Calculated properties

formula & symmetry & case & theory & electronic DOS in a window of about ±0.4 eV centered on the Fermi energy [states/eV per atom] \\
\hline
WMn2Si & Fm-3m & Mo substituting for W, 1 in 8 & HSE06 hybrid DFT & 0.230 \\